Computed values

FeSi (space group Pm-3m), -1% biaxial strain in the (111) plane
functional: MS0
density of electronic states g(E) within roughly 0.2 eV on either side of the Fermi level: 0.084 states/eV per atom
strain-induced change in total energy: 2.526 meV atom⁻¹
half-trace of the in-plane stress tensor (compression negative): -4.243 GPa

CoPdSn$_2$ intermetallic (space group P$\bar{3}$m1)
functional: HSE03+SOC
density of electronic states g(E) within roughly 0.2 eV on either side of the Fermi level: 0.434 states/eV per atom
mean carrier speed at the Fermi energy: 8.209 10⁵ m/s